Calculated properties

r2SCAN on HSE06 geometries gives Pt on Ge's site in diamond-cubic Ge (space group Fd-3m) (at the measured lattice, charge +1, spin 1/2, about C3v symmetry, nucleus: Ge with 4 Ge at 2.45 Å, 6.14 Å from the atom with the most spin, mean of 3 alike) (remark: sensitive to the k-mesh; rough, as it's sensitive to the k-mesh; the isotropic part lacks core polarization) an isotropic ⁷³Ge hyperfine coupling a of -16.9 MHz and an axial ⁷³Ge hyperfine coupling b (A∥ = a + 2b) of -1.32 MHz.